Computed values

When the band of the bend of OH bonded to Si (the lower in wavenumber of 2 such; one mode per cell) at the reacting site before the step O-H* + SiPh(OMe)3 → O-SiPh(OMe)2* + MeOH on α-cristobalite SiO2(101) with 4.9 single silanols per nm² (1.6 nm² cell) is calculated with GGA-PBEsol (remark: not checked against measurements), the IR intensity per cell with the field normal to the surface is 110 km/mol. When the band of the antisymmetric Al-C stretch of CH3 bonded to Al (mixed with the rock of CH3 bonded to Al; one mode per cell) at the reacting site after the step Si-H* + AlMe3 → Si-AlMe2* + CH4 on Si(100)-(2×1)-H phase with all dimers doubly occupied as H–Si–Si–H (1.2 nm² surface cell) is calculated with r2SCAN+rVV10 (remark: not checked against measurements; this method's intensities are noisy on Si and Ge, and weak ones by twofold or more; the product may have lower forms), the IR intensity per cell with the field normal to the surface is 0.2 km/mol.